Computed values

An ordered monolayer of the amine C12H27N (R-NH2 → RNH2*, R = dodecyl) on bare rutile TiO2(110) (2.61 molecules per nm², 1 per cell) was studied in optB88-vdW on rev-vdW-DF2 geometries (remark: this kind of calculation missed its lab check; sensitive to the slab's thickness; such changes were mostly too negative), where its work function shift ΔΦ on coating (vacuum-level step, excluding band bending) equals -1.87 eV.
An O atom (in CHO2; bonded to C, and to 2 La of the surface) of reacted HCOOH (split into CHO2 (on La) and H (on O)) on adsorbate-free hexagonal La2O3(0001) (at a coverage of 0.83/nm²) was studied in r2SCAN ΔSCF on r2SCAN+rVV10 geometries (remark: its lab check passed, but had no case like this; the substrate's O line converged slowly; other products may be lower), where its O 1s initial-state shift vs. the substrate line equals 1.63 eV.
the gas-phase dissociative ionization e⁻ + Mo(C4H6)(CO)2 → Mo(CO)2⁺ + 1,3-C4H6 + 2 e⁻ (ligand: butadiene) was studied in CCSD(T)//ωB97X-D3(BJ) (remark: not checked against measurements; a large triples correction), where its 0 K thermochemical threshold energy equals 9.94 eV.
Within HSE06-D3(BJ)//r2SCAN+rVV10, the etch step (*Si)GeF3 + HF(g) + H2O(g) → *SiH + GeF4(g) + H2O(g) (HF breaking the last Ge-Si back bond, with H2O as the proton's relay; once the site has reacted with 2 HF) on H/Si0.5Ge0.5(100)-(2×1) at a coverage of one H on each dimer atom (initial coordination shell of the reacting Ge: 3 F at 1.73, 1.75 and 1.75 Å plus 1 Si at 2.39 Å, scissile bond 2.39 Å, supercell area 1.22 nm²) (remark: not checked against measurements; may include the relief of strain in an etched pit; one random arrangement of the alloy) is found to have a relative energy of the separated products (separated reactants = 0) of 0.32 eV, a reaction energy from separated reactants to adsorbed products of -0.49 eV and a ΔE_des for removal of both gas-phase products of 0.81 eV.
Within ωB97M-V//r2SCAN+rVV10, the reaction Al* + 3 F* + 3 C2H6(g) → Al vacancy + Al(C2H5)3(g) + 3 HF(g) at a top Al atom (originally bonded to 6 F) on α-AlF3(01-12), six-coordinated site (surface area of 1.92 nm² per cell) (remark: r2SCAN+rVV10 missed its lab check on which materials etch) is found to have an overall ΔE per removed atom of 11.60 eV.
The reaction O-H* + As(NMe2)3 → O-As(NMe2)2* + HNMe2 (first ligand exchange) on hydroxylated α-Al2O3(0001), with 15.3 bridging OH per nm² (in-plane supercell area of 1.37 nm²) was studied in r2SCAN+rVV10 (remark: this method missed its lab check on barriers; includes a rearrangement after desorption), where its overall barrier E_b (biggest climb from any state to a downstream state, up to and including desorption) equals 1.16 eV.
gaseous La(NMe2)3 (name: tris(dimethylamido)lanthanum) was studied in ωB97M-V//ωB97X-D3(BJ) (remark: not checked against measurements), where its vertical IE equals 7.20 eV, its adiabatic ionization energy (AIE) equals 6.52 eV, its vertical electron affinity equals 0.08 eV, its adiabatic electron affinity (AEA) equals 0.26 eV and its E(neutral) − E(anion) at the anion's equilibrium geometry equals 0.37 eV.
the aqueous equilibrium [Mn(C2H3N3)(H2O)5]²⁺ + C2H3N3 ⇌ [Mn(C2H3N3)2(H2O)4]²⁺ + H2O (ligand, in any protonation state: 1,2,4-triazole) was studied in ωB97M-V/SMD//B3LYP-D4 with no outer waters (remark: this method missed its lab check; the method's mean absolute error on like measurements is 9.3 log units), where its log10 of the stability constant at 25 °C equals -0.2 and its standard reaction Gibbs energy at 25 °C equals 1.1 kJ mol⁻¹.
Within r2SCAN+rVV10, a surface Hf atom (bonded to 4 O and 2 F, and to Cl of the adsorbate; 1.1 Å below the adsorbate-free surface's top heavy atom) beside intact adsorbed Cl2 on fluorinated monoclinic HfO2(001), with 7.6 bridging F per nm² (coverage 0.95 per nm²) (remark: one of several forms of this termination; the surface is metastable, as it has a lower form) is found to have a shortest Hf–O bond of 1.95 Å, a largest bond length d(Hf–O) of 2.20 Å, a shortest Hf–F bond of 2.10 Å, a largest bond length d(Hf–F) of 2.13 Å and an interatomic distance of the Hf-Cl bond (substrate to adsorbate) of 2.74 Å.
S at a vacancy trap on the C sublattice of cubic TaC (tantalum carbide) (space group Fm-3m, cubic) (S coordinated by 6 Ta and 12 C) was studied in PBEsol on rescaled r2SCAN geometries (remark: not checked against measurements; the small cell strains the interstitial, raising its energy), where its E_b of interstitial S to the vacancy (no ZPE, E_b > 0 for attraction) equals 5.84 eV and its S–vacancy binding energy (relative to interstitial S, positive for attraction, with r2SCAN ZPE correction) equals 5.84 eV.
An O vacancy with added 2 H (charge +4; at the interface; nearest its centre are O at 1.6 Å, In at 1.7 Å and O at 2.3 Å) in a stack of amorphous In3GaZn2O8 with an amorphous HfO2 overlayer was studied in PBEsol on HSE06 geometries (remark: atoms' shifts narrowly missed their lab check; one small model of the interface; includes a wider rearrangement of the stack; the passivant doesn't stay bonded at the defect), where its initial-state shift in the 1s binding energy of one oxygen atom caused by the defect centered 1.6 Å away equals 1.34 eV, its initial-state shift in the 3d binding energy of one indium atom caused by the defect centered 1.7 Å away equals 0.97 eV, its initial-state shift in the 1s binding energy of one oxygen atom caused by the defect centered 2.3 Å away equals 1.35 eV, its initial-state shift in the 4f binding energy of one hafnium atom caused by the defect centered 2.3 Å away equals 0.78 eV, its initial-state shift in the 1s binding energy of one oxygen atom caused by the defect centered 2.6 Å away equals 0.70 eV and its initial-state shift in the 1s binding energy of one oxygen atom caused by the defect centered 2.7 Å away equals 0.99 eV.
The Mg–P complex (Mg(Si)–P(Si)) in low quartz (SiO2) (total magnetic moment 1 μB for q = -2 and 0 μB for q = -3) was studied in DFT-r2SCAN (remark: one charge is never the lowest (negative U); the pair isn't bound at some charges; an unsure charge correction; such values missed their lab check), where its energy released on relaxing charge state -2 from the equilibrium geometry of charge state -3 to its own equals 2.69 eV and its energy released on relaxing charge state -3 from the equilibrium geometry of charge state -2 to its own equals 2.57 eV.